{"formula": "Si(111), with one OH on each top Si atom", "case": "reaction O-H* + SiMe3(NMe2) → O-SiMe3* + HNMe2 (first ligand exchange), 1.15 nm² cell", "xc": "RPBE//r²SCAN+rVV10", "remark": "not checked against measurements", "adsorption energy before reaction (negative if bound) [eV]": 0.17, "reaction energy (from the separated reactants to the separated products) [eV]": -0.38, "reaction energy (from the separated reactants to the adsorbed products, before desorption) [eV]": -0.21, "desorption energy of the gaseous product [eV]": -0.17}